DFT results

LiBO2 (P21/c) was studied in PBEsol, quasi-harmonic to first order, where its mean linear thermal expansivity at 300 K calculated with the PBEsol functional equals 17.7 ×10⁻⁶ K⁻¹, its average Grüneisen parameter at 300 K (PBEsol) equals 0.60 and its isochoric thermal pressure coefficient at 300 K calculated with the PBEsol functional equals 1.55 MPa/K.